{"formula": "Rb₂Al₂PbSn", "sg": "#99", "xc": "r²SCAN", "remark": "doubtful", "N(E) within ~0.2 eV of EF [states/eV per atom]": 0.163}
{"formula": "Mg₂AlBiO₆", "sg": "#146", "case": "under biaxial strain of +0.8% in the (0001) plane", "xc": "MACE-MPA-0 (machine-learned potential)", "mean atomic volume [Å³ per atom]": 11}
{"formula": "K₂CrSe₂", "sg": "#72", "xc": "GGA-PBEsol", "remark": "not the ground state", "N(E) within ~0.2 eV of EF [states/eV per atom]": 0.492, "spin polarization P close to the Fermi level [%]": 100, "highest spin magnetic moment among all atomic sites [Bohr magnetons]": 3.451}
{"formula": "Sn₂PtS₃Se₃", "sg": "#156", "case": "under biaxial strain of +1.6% in the (0001) plane", "xc": "rev-vdW-DF2", "E_strained − E_unstrained [meV/atom]": 4.593, "average in-plane stress (σxx + σyy)/2 (tensile > 0) [GPa]": 1.970}
{"formula": "InAl₂B₂As₅", "sg": "#1", "case": "P1-type order, 50% pairs of dissimilar atoms", "xc": "HSE", "heat of formation [eV/atom]": -0.2}
{"formula": "NiCuPt", "sg": "#74", "case": "under 4.5 GPa", "xc": "GGA-PBEsol", "magnetic moment [Bohr magnetons per atom]": 0.2}
{"formula": "LuGa₂Al₄P₇", "sg": "#44", "case": "under 0.5 GPa", "xc": "r²SCAN", "first-shell Ga bond distance (max.) [Å]": 2.376, "relative volume change [%]": -0.582}
{"formula": "Pb₅Mg₂Se₂Te₅", "sg": "#160", "case": "+1.5% biaxial strain parallel to (0001), zero out-of-plane strain", "xc": "GFN1-xTB (tight binding)", "E_strained − E_unstrained [meV/atom]": 5.731, "average in-plane stress (σxx + σyy)/2 (tensile > 0) [GPa]": 2.243}
{"formula": "Hg₅Be₂Te₇", "sg": "#166", "xc": "PET-OMat-S (machine-learned potential)", "heat of formation [eV/atom]": 0.1}
{"formula": "PdNi₄In", "sg": "#187", "xc": "SevenNet-l3i5 (machine-learned potential)", "mean atomic volume [Å³ per atom]": 13}
{"formula": "CaCuFeGe₂", "sg": "#119", "case": "under biaxial strain of +1.2% in the (001) plane", "xc": "MN15-L", "remark": "not the ground state", "N(E) within ~0.2 eV of EF [states/eV per atom]": 0.422, "spin polarization P close to the Fermi level [%]": -32.38, "highest spin magnetic moment among all atomic sites [Bohr magnetons]": 3.086}
{"formula": "MgHg2Zn3Se6", "sg": "Pmm2", "xc": "PET-MAD-S 1.6 (machine-learned potential)", "GH [GPa]": 21.44, "modulus of elasticity (Hill average) [GPa]": 56.73, "Poisson's ratio from the Hill-averaged bulk and shear moduli": 0.323, "longitudinal wave speed cL in a polycrystal [km s⁻¹]": 3.714, "transverse elastic wave velocity in the polycrystal [km s⁻¹]": 1.900, "elastic Debye temperature θD [K]": 215.2}